Calculated properties

| crystal | symmetry | theory | remark | result |
|---|---|---|---|---|
| BaPb3S4 | P4/mmm | DFT (PBEsol) | doubtful: the cell is unstable against strain in DFT | Hill-averaged Young's modulus 55.20 GPa; ν$_{VRH}$ 0.334 |
| FeCo$_{4}$Pd | P6/mmm | DFT (PBEsol) | - | Hill-averaged Young's modulus 218.3 GPa; elastic stiffness c11 383.7 GPa; elastic stiffness c12 161.0 GPa; elastic stiffness c13 125.5 GPa; elastic stiffness c33 374.1 GPa; elastic stiffness c44 47.43 GPa |